r²SCAN+rVV10 predicts that a surface O atom (bonded to Hf, and to Hf of the adsorbate; accepting an H bond from O; level with the adsorbate-free surface's top heavy atom) beside the adsorbed product of the step O-H* + HfCp(NMe2)3 → O-Hf(C5H5)(NMe2)2* + HNMe2 on hydroxylated m-HfO<sub>2</sub>(-111) with terminal and bridging OH coverages of 2.3 and 2.3 nm⁻² (coverage 0.76 per nm²) (remark: the product may have lower forms) has a bond length O-Hf of 2.01 Å, a bond length O-Hf (to the adsorbate) of 1.94 Å and a hydrogen-bond length from H to its acceptor (accepted from O) of 1.85 Å.